Simulation summary

ZrAl3 (Pm-3m), at 12 GPa by DFT (LDA) → lowest q = 0 optical phonon frequency ν$_{opt}$ (minus sign if imaginary) 249.2 cm-1
Tl$_{2}$AlH$_{5}$ (P4/mmm) by HSE12 → lowest q = 0 optical phonon frequency ν$_{opt}$ (minus sign if imaginary) -109.7 cm-1
molybdenum disilicide (P4/mmm), using the FeSi$_{2}$ cell parameters by DFT-HSE06 → lowest q = 0 optical phonon frequency ν$_{opt}$ (minus sign if imaginary) 224.4 cm-1
ZnO (P63mc), +1% biaxial strain in the (11-20) plane, other dimensions held by PET-MAD-S 1.6 (machine-learned potential) → lowest q = 0 optical phonon frequency ν$_{opt}$ (minus sign if imaginary) 30.75 cm-1
HgCd$_{4}$Se$_{2}$Te$_{3}$ (R3m) by SevenNet-0 (machine-learned potential) → lowest q = 0 optical phonon frequency ν$_{opt}$ (minus sign if imaginary) 18.11 cm-1
CdZn3Se2Te2 (Cm) by DFT-PBEsol → lowest q = 0 optical phonon frequency ν$_{opt}$ (minus sign if imaginary) 36.61 cm-1
titanium tin carbide (R3m) by DFT-r2SCAN → lowest q = 0 optical phonon frequency ν$_{opt}$ (minus sign if imaginary) 98.29 cm-1
SrAuNiZn (R3m) by MACE-MPA-0 (machine-learned potential) → lowest q = 0 optical phonon frequency ν$_{opt}$ (minus sign if imaginary) 36.46 cm-1
CaGeF$_{6}$ (R$\bar{3}$m) by DFT-PBEsol → lowest q = 0 optical phonon frequency ν$_{opt}$ (minus sign if imaginary) -61.59 cm-1, ε$_{∞}$ (isotropic average) 2.382, long-wavelength refractive index n$_{∞}$ averaged over polarisation directions 1.543, linear birefringence (e-ray index minus o-ray index) 0.040
GaAsTe2 (R-3m) by PET-OMat-S (machine-learned potential) → lowest q = 0 optical phonon frequency ν$_{opt}$ (minus sign if imaginary) -45.27 cm-1
LiO (P42/mnm), +1.6% uniaxial strain along [100] by DFT-r2SCAN → lowest q = 0 optical phonon frequency ν$_{opt}$ (minus sign if imaginary) 124.2 cm-1
ZrAgGa$_{2}$ (P4/mmm), pressurized to 3 GPa by PET-OMAD-S (machine-learned potential) → lowest q = 0 optical phonon frequency ν$_{opt}$ (minus sign if imaginary) 89.54 cm-1
GeSi$_{5}$N$_{8}$ (F$\bar{4}$3m), [111] axis strained uniaxially by -1.6% by DFT-r2SCAN → lowest q = 0 optical phonon frequency ν$_{opt}$ (minus sign if imaginary) 296.1 cm-1, average κ$_{L}$ at room temperature 90.32 W/(m K), 300 K lattice thermal conductivity (LTC) transverse to the c axis 89.06 W/(m K), lattice thermal conductivity in the c direction at room temperature 92.84 W/(m K), average κ$_{L}$ at room temperature (isotopically pure) 96.74 W/(m K)
Lu$_{2}$N (R$\bar{3}$m) by DFT-PBEsol → lowest q = 0 optical phonon frequency ν$_{opt}$ (minus sign if imaginary) 107.2 cm-1, basal-plane resistivity due to electron-phonon scattering at room temperature 20.34 uOhm cm, phonon-limited electrical resistivity ρ$_{c}$ at room temperature 63.94 uOhm cm, e-ph coupling constant 0.349, electron mean free path λ (300 K) 5.635 nm
Ga$_{2}$Al$_{3}$P$_{3}$Bi$_{2}$ (Imm2) by DFT-r2SCAN → lowest q = 0 optical phonon frequency ν$_{opt}$ (minus sign if imaginary) 43.26 cm-1, average κ$_{L}$ at room temperature 14.73 W/(m K), average κ$_{L}$ at room temperature (isotopically pure) 14.80 W/(m K)
Cu3AsSe3S (R3m), at 1 GPa by DFT-PBEsol → lowest q = 0 optical phonon frequency ν$_{opt}$ (minus sign if imaginary) 57.55 cm-1
KLa$_{2}$NbO$_{6}$ (C2/m), +2% (001) biaxial strain, out-of-plane dimension fixed by PET-MAD-S 1.6 (machine-learned potential) → lowest q = 0 optical phonon frequency ν$_{opt}$ (minus sign if imaginary) 82.30 cm-1
TiRuCoGa (F-43m), at 8 GPa by HISS → lowest q = 0 optical phonon frequency ν$_{opt}$ (minus sign if imaginary) 253.2 cm-1
Mg$_{6}$TiO$_{8}$ (Fm$\bar{3}$m), [001] axis strained uniaxially by +0.75% by DFT-PBEsol → lowest q = 0 optical phonon frequency ν$_{opt}$ (minus sign if imaginary) 188.3 cm-1
Y$_{2}$BiO$_{2}$ (I4/mmm), +2.4% (100) biaxial strain by rev-vdW-DF2 → lowest q = 0 optical phonon frequency ν$_{opt}$ (minus sign if imaginary) 52.60 cm-1
SnGeSe$_{4}$ (C2/m), -0.75% (100) biaxial strain by rVV10 → lowest q = 0 optical phonon frequency ν$_{opt}$ (minus sign if imaginary) 54.22 cm-1
As4S5 (P21/m) by r2SCAN+D3(BJ) → lowest q = 0 optical phonon frequency ν$_{opt}$ (minus sign if imaginary) 34.37 cm-1
AuGeAs$_{2}$ (C2/m), +1.5% (010) biaxial strain by PET-OMat-S (machine-learned potential) → lowest q = 0 optical phonon frequency ν$_{opt}$ (minus sign if imaginary) -47.64 cm-1
K$_{3}$AuSeS (R3c) by r2SCAN+D3(BJ) → lowest q = 0 optical phonon frequency ν$_{opt}$ (minus sign if imaginary) 50.30 cm-1, ε$_{∞}$ (isotropic average) 3.473, long-wavelength refractive index n$_{∞}$ averaged over polarisation directions 1.863, linear birefringence (e-ray index minus o-ray index) 0.347
K$_{2}$Li$_{4}$PSb (Pmm2) by DFT-r2SCAN → lowest q = 0 optical phonon frequency ν$_{opt}$ (minus sign if imaginary) 62.23 cm-1
HfPtSSe3 (P3m1), +3% biaxial strain in the (0001) plane by HSE06+D3 → lowest q = 0 optical phonon frequency ν$_{opt}$ (minus sign if imaginary) 20.38 cm-1
Co$_{4}$PtAl$_{5}$ (P4/mmm), applied [110]–[001] shear of +3.38% by DFT-PBEsol → lowest q = 0 optical phonon frequency ν$_{opt}$ (minus sign if imaginary) 56.91 cm-1
Pd10ZnCd (C2/m) by DFT-r2SCAN → lowest q = 0 optical phonon frequency ν$_{opt}$ (minus sign if imaginary) 86.05 cm-1
Hf$_{2}$NbSn (P4/mmm) by DFT-PBEsol → lowest q = 0 optical phonon frequency ν$_{opt}$ (minus sign if imaginary) 100.4 cm-1
In$_{2}$Ga$_{2}$NSb$_{3}$ (P3m1), applied [11$\bar{2}$0]–[0001] shear of +1.2% by DFT-PBEsol → lowest q = 0 optical phonon frequency ν$_{opt}$ (minus sign if imaginary) 24.52 cm-1
TlCdFBr2 (P21/m) by r2SCAN+rVV10 → lowest q = 0 optical phonon frequency ν$_{opt}$ (minus sign if imaginary) 36.15 cm-1
RuPdGe$_{2}$ (P4/mmm) by MACE-MPA-0 (machine-learned potential) → lowest q = 0 optical phonon frequency ν$_{opt}$ (minus sign if imaginary) 24.49 cm-1